DFT results

According to r²SCAN+U, lithium iron dioxide (LiFeO2) (R-3m, No. 166) has a formation energy per atom of -1.72 eV/atom. When LiFeO2 (cubic, Fm-3m) is measured, the formation enthalpy is -769 kJ/mol (298 K).
According to r²SCAN+rVV10, In2TeS (Cm, No. 8) has a formation energy per atom of -0.54 eV/atom.
At the r²SCAN level, LaRhAl2 (Cmcm, No. 63) shows a formation energy per atom of -0.84 eV/atom.
According to r²SCAN+rVV10, ThSbSe (P4/nmm) has a formation energy per atom of -1.47 eV/atom.
According to r²SCAN, Au2InAl2 (P6_3/mmc, No. 194) has a formation energy per atom of -0.39 eV/atom.
According to r²SCAN, Mg5SnTe3 (R3m, No. 160) has a formation energy per atom of -0.75 eV/atom.
According to r²SCAN, strontium perchlorate (Sr(ClO4)2) (Fddd, No. 70) has a formation energy per atom of -0.70 eV/atom. In the lab, Sr(ClO4)2 (phase not stated) shows a formation enthalpy of -772.8 kJ/mol (298 K).
According to r²SCAN+U, CoMn2Br6 (Pnnm, No. 58) has a formation energy per atom of -1.03 eV/atom.
At the HSE level, MgHfF6 (Fm-3m, No. 225) shows a formation energy per atom of -3.89 eV/atom.
According to r²SCAN, BeB2C2 (P3m1, No. 156) has a formation energy per atom of 0.01 eV/atom.
At the r²SCAN level, Rb2KYF6 (Fm-3m, No. 225) shows a formation energy per atom of -3.55 eV/atom.
At the r²SCAN level, Cs2ZrBiAs (C2/m, No. 12) shows a formation energy per atom of -0.73 eV/atom.
According to r²SCAN, BaMnO4 (I41/a) has a formation energy per atom of -2.17 eV/atom. Experimentally, BaMnO4 (Pnma) has a formation enthalpy of -282 kcal/mol, or -2.04 eV/atom.
According to r²SCAN+U, Ba3BiFe2O9 (Pnnm) has a formation energy per atom of -2.16 eV/atom.
According to r²SCAN, Mg2Sc3SbO9 (P3c1, No. 158) has a formation energy per atom of -3.09 eV/atom.
According to r²SCAN+rVV10, VMnNi2Sb2 (R3m, No. 160) has a formation energy per atom of -0.32 eV/atom.